Crystal & Theory & Calculated band gap [eV] \\
\hline
delafossite CuLaO2 & DFT-LDA & 2.4 \\